When the reaction O-H* + Ru(EtCp)(dmpd) → O-Ru(EtCp)* + Hdmpd (Ru(EtCp)(dmpd) = (2,4-dimethylpentadienyl)(ethylcyclopentadienyl)ruthenium) at a full inhibitor layer of acetic acid (bound by AcOH + OH* → C2H3O2* + H2O; 0.7 per nm²) on SiOCH, modeled as methylated amorphous SiO2 with 2.8 Si-CH3 and 1.4 OH per nm² (slab cell with a surface area of 1.45 nm²) is calculated with HSE06-D3(BJ)//r2SCAN+rVV10 (remark: not checked against measurements; one patch of a glass that a learned potential made; the slab may have a lower form; the top may be a constrained point on the way into the layer), the apparent barrier (transition state vs. separated reactants) is 0.84 eV and the inhibitor-induced shift in transition-state energy (inhibited minus uninhibited surface, each at its best site) is 0.51 eV.